Calculated properties

non-crystalline InGaZnO4 carrying 6.9 OH per nm² of surface, Ga atom (bonded to 3 Cl, and to O of the surface) of intact adsorbed GaCl3, at a coverage of 0.86/nm² by r²SCAN+rVV10 (remark: one small patch, and a learned potential made the glass; the surface is metastable, as it has a lower form; at best metastable, as a reacted form is lower) → minimum bond distance r_min(Ga–Cl) 2.13 Å, d_max(Ga–Cl) 2.19 Å, d(Ga–O_surf) 1.89 Å, vertical offset Δz from the highest non-H atom of the pre-adsorption surface 1.3 Å